Computed values

| Crystal | System | Functional | Remark | Log10 of the net rate per site in s⁻¹, ignoring competing reactions (150 °C) | Log10 of the net rate per site in s⁻¹, ignoring competing reactions (250 °C) | Log10 of the net rate per site in s⁻¹, ignoring competing reactions (350 °C) | Log10 of the net rate per site in s⁻¹, ignoring competing reactions (450 °C) |
|---|---|---|---|---|---|---|---|
| amorphous SiO2 film surface with an areal OH density of 4.1/nm² | reaction O-H* + Hf(NO3)4 → O-Hf(NO3)3* + HNO3, 1.45 nm² cell, gas at 10 Pa | transition-state theory on optB88-vdW//r2SCAN+rVV10 | r2SCAN+rVV10 missed its lab check on sticking probabilities; one patch of a glass that a learned potential made; the slab has a lower form | 0.1 | 1.6 | 1.0 | 0.6 |